Simulation summary

| crystal | case | theory | remark | result |
|---|---|---|---|---|
| film of ScAs on 3C-SiC(001) | - | r²SCAN with HSE06 band edges | this method failed its lab check | electron barrier 0.58 eV; hole barrier 1.65 eV |
| cubic KTaO3(110) grown on tetragonal GeO2(110) | - | r²SCAN+rVV10 | - | work of separation 0.61 J/m²; shortest distance across 1.86 Å; interface dipole -1.45 eV |
| cubic CaS(100) with a tetragonal HfO2(001) overlayer | - | r²SCAN+rVV10 with HSE06 band edges | - | valence offset (film less substrate) -2.99 eV; conduction offset (film less substrate) -0.08 eV |
| film of AuGa2 on ZnO(000-1) | - | r²SCAN with HSE06 band edges | this method failed its lab check | electron barrier -0.12 eV; hole barrier 2.62 eV |
| hexagonal PtSn(10-11) grown on zinc-blende AlSb(110) | - | r²SCAN+rVV10 | this method failed a lab check: work of separation | work of separation 1.68 J/m² |
| Ge in place of Si at the interface of CoSi2(001) on Si(001), sevenfold | 1.69×10¹⁴ per cm² | r2SCAN | the contact is strongly strained; an idealized interface; this method failed its lab check | energy relative to the main interface site (in place of Si, in the interior of Si) 0.02 eV; energy relative to the main interface site (in place of Si, in the seventh atomic layer of Si) 0.02 eV; energy relative to the main interface site (in place of Si, in the third atomic layer of Si) 0.00 eV; energy relative to the main interface site (in place of Si, in the second atomic layer of Si) 0.14 eV; energy relative to the main interface site (in place of Si, in the first atomic layer of Si) 0.31 eV; energy relative to the main interface site (in place of Si, in the interior of CoSi2) 0.69 eV |
| a-Hf0.8Si0.2O1.22N0.52 gate dielectric on GaN | - | r²SCAN with hybrid band edges | a learned potential made the glass; this method failed a lab check: barrier for electrons | electron barrier 1.459 eV |
| film of V3Rh on Ge(111) | - | r2SCAN | - | interface energy 0.53 J/m² |
| tetragonal MoO2(001) grown on cubic PbSe(100) | - | r²SCAN+rVV10 | this method failed a lab check: work of separation | work of separation 0.70 J/m² |
| P42/mnm MnF2(100) on P-4m2 InGaP2(100) [zincblende (110)] | - | r²SCAN+rVV10 with HSE06 band edges | - | valence offset (film less substrate) -1.06 eV; conduction offset (film less substrate) 1.98 eV |
| monoclinic Sc2Si2O7(010) with a trigonal Pr2O3(0001) overlayer | - | r²SCAN+rVV10 with HSE06 band edges | 4f levels left out | valence offset (film less substrate) 0.76 eV; conduction offset (film less substrate) -0.43 eV |
| tetragonal CdSnAs2(100) with a cubic InP(100) overlayer, coincidence cell 3 | - | r²SCAN+rVV10 with HSE06 band edges | not checked against measurements | valence offset (film less substrate) -0.51 eV; conduction offset (film less substrate) 0.68 eV |
| film of Pt2Si on Si(111), with Pd segregation | - | r²SCAN with HSE06 band edges | this method failed its lab check | electron barrier 0.68 eV; hole barrier 0.44 eV |
| CuPd(110)/lithium niobate-type LiNbO3(11−20) | - | r²SCAN+rVV10 | - | spacing 1.81 Å |
| Sn impurity on a mixed (Ge,Si) site at the interface between PtSi(110) and Si0.5Ge0.5(111) | 1.25×10¹⁴ per cm² | r2SCAN | an idealized interface; this method failed its lab check | energy relative to the main interface site (in place of Si, in the interior of Si0.5Ge0.5) 0.40 eV; energy relative to the main interface site (in place of Ge, in the interior of Si0.5Ge0.5) 0.43 eV; energy relative to the main interface site (in place of Si, in the sixth atomic layer of Si0.5Ge0.5) 0.37 eV; energy relative to the main interface site (in place of Si, in the third atomic layer of Si0.5Ge0.5) 0.21 eV; energy relative to the main interface site (in place of Ge, in the first atomic layer of Si0.5Ge0.5) 0.16 eV; energy relative to the main interface site (in place of Si, in the first atomic layer of Si0.5Ge0.5) 0.12 eV |
| rhombohedral Al4C3(0001) grown on hexagonal MoS2(0001) | - | r²SCAN+rVV10 | - | work of separation 0.78 J/m²; shortest distance across 2.60 Å; interface dipole -1.16 eV |